DFT results

- MgCd2ZnS4 (P-42m, #111): TASK m_h* (harmonic average over directions) 0.570 m₀
- LaRu2Ge2 (I4/mmm, #139): PET-OMAD-S (machine-learned potential) softest optical mode frequency at q = 0 (negative if unstable) 82.08 1/cm
- Hf2Si (I4/mcm, #140), ε_biax = +1.2% in the (001) plane: HSE cell volume per atom 19.0 Å³/atom
- ordered Mg0.4Cd0.6S (Imm2, #44), ε_biax = -1% in the (100) plane: SevenNet-l3i5+D3(BJ) (machine-learned potential) cell volume per atom 23.7 Å³/atom
- ordered Ta1.5Nb0.5Ni (Fmm2, #42): r2SCAN+rVV10 E_form -0.23 eV/atom
- VWSi2C4 (P3m1): MACE-MPA-0 (machine-learned potential) E_form 0.00 eV/atom
- Cd3SnSeTe3 (P4/mmm, #123): GGA-PBEsol (remark: without LO-TO splitting) top zone-centre optical mode 148 1/cm
- ordered AlSe0.5S0.5 (P2/m, #10): BLYP+D3(BJ) E_form -0.99 eV/atom
- LiAuSi2 (P-6m2, #187): HSE (remark: doubtful: the gap is so narrow that the bands may be inverted) m_h* (harmonic average over directions) 0.526 m₀
- PdPtGe2S4Se2 (Cm, #8): r2SCAN+rVV10 conduction-band effective mass 0.47 m₀
- Hf2CSi (P63/mmc, #194): GGA-PBEsol K_0 173 GPa
- SiC (Pnnm, #58): r²SCAN theoretical minimum direct energy gap 2.268 eV; vs experiment: SiC (3C, F-43m): smallest direct gap = 6.0 eV (298 K)